First-principles data

Formula, Space group, System, Theory, Result
Pt8Re, #139, -, HSE06, lowest zone-centre optic mode frequency (negative when imaginary) 80.12 cm^-1
Mo2Nb, #63, pressure: 4 GPa, PBEsol, lowest zone-centre optic mode frequency (negative when imaginary) 147.3 cm^-1
ZnAgNiY, #160, -, PBEsol, lowest zone-centre optic mode frequency (negative when imaginary) 95.16 cm^-1
ordered Al0.5Ga0.5SbO4, #3, -, r2SCAN, lowest zone-centre optic mode frequency (negative when imaginary) 176.5 cm^-1; average ε∞ 3.953; static refractive index n(0) averaged over directions 1.988